Computed values

According to HSEsol, Ag1 Ga2 La1 Zn1 in I-4m2, no. 119 has a volume of 19.9 Å³/atom.
According to TPSS, strontium hexafluoroplumbate (SrPbF6) in Fm-3m, no. 225 (remark: doubtful: it includes the strain energy of another functional's geometry) has a formation energy of -2.74 eV/atom.